Computed values

## CoSi (P213), antisite disorder, long-range order parameter 0.90, where 1 is ordered and 0 random, begun with parallel moments
r2SCAN on PBEsol geometries results
remark: this functional tends to overestimate metals' moments
site-averaged absolute magnetic moment: 0.09 μB
maximum absolute atomic magnetic moment: 1.89 μB

## amorphous multicomponent oxide with In, Ga and Zn cations in a mole ratio of 5:1:6, O atom (bonded to 2 In and 2 Zn; 2.74 Å from the defect) at an O vacancy with one H 2.5 Å away (charge -1; as H on metal; the missing O was bonded to 3 In; the metals nearest to the vacant site are In at 1.9 Å, In at 2.2 Å, In at 2.4 Å, In at 2.5 Å and Ga at 3.6 Å)
r2SCAN results
remark: such values missed their lab check; a learned potential made the glass; it may ionize in a larger cell; metals trap two of the electrons, and in HSE06 such forms are almost never as stable as charge +1; includes a lasting rearrangement of the glass
¹⁷O quadrupolar coupling constant C_Q: 1.13 MHz
electric-field-gradient (EFG) asymmetry η: 0.54

## an extra Nb atom in amorphous Ta40W35Si25, relaxed from the largest voids, mean over sites
r2SCAN results
remark: not checked against measurements; a learned potential made the glass; the glass settled further at some sites
solution energy relative to bulk Nb: 1.26 eV

## bare (111) facet of bixbyite-structured Y$_{2}$O$_{3}$, ligand transfer O* + PCl3 → O-PCl2* + Cl*, which hands Cl to a top Y atom (originally bonded to 5 O), surface unit cell of 1.94 nm²
HSE06-D3(BJ)//r2SCAN+rVV10 results
remark: not checked against measurements; a barrierless path may exist; a lower path may exist; the ligand ends on another atom
activation energy from the adsorbed state: 0.20 eV
E$_{TS}$ − E$_{separated}$ reactants: -1.08 eV
transition-state energy relative to the final state, E$_{TS}$ − E$_{FS}$: 2.81 eV
largest cumulative energy rise between any state and a later one on the reaction pathway: 0.20 eV

## Al3Ti (I4/mmm), Ti on Al's site paired with interstitial Al, lowest such form found, D022 structure
r2SCAN results
m_Ti (antisite): 0.47 μB

## excess Rh atom in non-crystalline Nb$_{2}$O$_{5}$, charge state 0, averaged over cells
DD-PBE0 on r2SCAN geometries results
remark: not checked against measurements; a learned potential made the glass
barrier for 10 Å migration out of its deepest site: 1.27 eV

## amorphous multicomponent oxide with In, Ga and Zn cations in a mole ratio of 3:2:1, In atom (neighbours O at 2.10, 2.13, 2.14 and 2.34 Å; H at 1.77 Å; nearest metal Zn at 2.93 Å; 1.77 Å from the defect) at an O vacancy holding one H (charge -1; as H on metal; the missing O was bonded to 2 In, 1 Ga and 1 Zn; nearest metals Ga at 1.6 Å, In at 2.1 Å, In at 2.2 Å, Zn at 2.9 Å and Zn at 3.0 Å)
HSE06 on r2SCAN geometries results
remark: such values missed their lab check, which had only other elements; a learned potential made the glass; it may ionize in a larger cell; metals trap two of the electrons, and in HSE06 such forms are almost never as stable as charge +1; the sign means little, as η is near 1
¹¹⁵In quadrupolar coupling constant C_Q: -394 MHz
electric-field-gradient (EFG) asymmetry η: 0.99

## amorphous-phase Ga$_{2}$O$_{3}$, O atom (of those within 4 Å) whose 1s level changes most at interstitial H (charge -1)
LAK ΔSCF on r2SCAN geometries results
remark: not checked against measurements; a learned potential made the glass; some sites aren't minima in HSE06; some sites include a lasting rearrangement of the glass; most sites probably have a lower form
1σ scatter in ΔE$_{B}$(O 1s) over 33 sites: 0.48 eV

## Si dangling bond (backed by three C) with N in place of the Si near the interface of SiO2 on the polar faces of 4H-SiC (model 3), 0.7 Å deep in 4H-SiC, interface 1, Si-face (0001) 4H-SiC/SiO$_{2}$
HSE06 results
remark: one site in one model; this method missed its lab check
isotropic 14N hyperfine parameter at the most spin-polarized atom in charge state +1: 45.2 MHz

## cubic Al$_{3}$Li intermetallic (Pm$\bar{3}$m), ($\mathrm{C_{i}}$–$\mathrm{V_{Al}}$) defect complex, in a hole beside the vacant site
RPBE results
remark: not checked against measurements
E$_{f}$ − E$_{f}$,min for C sites, Al-rich limit bounded by zero native defect formation energy: 0.73 eV
E$_{f}$ − E$_{f}$,min for C sites, Li-rich limit bounded by zero native defect formation energy: 0.61 eV
defect formation energy relative to the lowest-energy C site, with chemical potentials halfway between their extremes: 0.67 eV

## the reaction AlH3(N(CH3)3)* → AlH2(N(CH3)3)* + H* on Al-terminated γ-TiAl(110) precovered with 6.6 I per nm², 1.37 nm² cell
r2SCAN+rVV10//rev-vdW-DF2 results
remark: the same calculation in rev-vdW-DF2 missed its lab check on clean surfaces' barriers; the surface itself rearranges; the layer rearranges into a higher form than its reference, and a lower one may exist; may include a further rebuilding of the surface; any barrier to entering the layer is left out; no saddle was found on the path; the slab's lower magnetic state isn't used
barrier along the proposed path, relative to the gas-phase reactant: -1.28 eV

## pristine m-HfO$_{2}$($\bar{1}$11) surface, band of the Hf-F stretch of F bonded to Hf and Mo (mixed with the Mo-F stretch of F bonded to Hf and Mo; the 2nd highest in wavenumber of 3 such; one mode per cell) at the reacting site after the step MoF6 → MoF5* + F*, 1.3 nm² supercell
PBEsol results
remark: not checked against measurements; other bonds also changed, which the equation doesn't show; the product may have lower forms; rough, from few k-points
I$_{IR}$ per cell (in-plane, x + y): 29 km/mol